## ScInO3 [C2/m]
RPBE results
calculated smallest valence-to-conduction band gap at the same k-point: 2.900 eV

## Sr2AsNbO6 [P4/mmm]
SevenNet-l3i5 (machine-learned potential) results
G_VRH: 64.18 GPa
E_Hill: 164.2 GPa
C11: 261.8 GPa
C12: 70.01 GPa
C13: 70.67 GPa
C33: 185.1 GPa

## 2H-BaCoO3 [P6_3/mmc], biaxially strained by +2% in the (0001) plane, cell otherwise fixed
GGA-PBEsol results
mean nearest-neighbour distance: 2.076 Å
shortest Ba–X distance (X in the first shell): 2.870 Å
largest Ba–ligand distance in the first coordination shell: 2.997 Å

## MgCdZnO3 [Cm]
MACE-MPA-0 (machine-learned potential) results
average volume per atom: 14 Å^3/atom

## Li2TaAsO6 [R-3]
MACE-MPA-0 (machine-learned potential) results
average volume per atom: 10 Å^3/atom

## vacancy-ordered double perovskite Cs2PdBr6
GW (G0W0@PBE) results
calculated band gap: 2.4 eV
experiment: band gap 1.6 eV

## 1T-TiSe2, biaxially strained by -3.6% in the (0001) plane, cell otherwise fixed
r2SCAN+rVV10 results
DOS near E_F (about ±0.2 eV): 0.256 states/eV per atom
Fermi velocity averaged over the Fermi surface: 4.413 10⁵ m/s
strain energy: 31.12 meV/atom
mean biaxial stress (tension positive): -6.196 GPa

## Y2Sc2AlIn3N8 [P2], uniaxially strained by +0.75% along [001]
GGA-PBE results
calculated band gap: 1.1 eV